When ordered Ba0.5Sr0.5N3Cl (Pm) is calculated with DFT-LDA (remark: doubtful: it includes the strain energy of another functional's geometry), the energy of mixing from BaN3Cl and SrN3Cl in the P21/m structure is 6.895 meV/atom.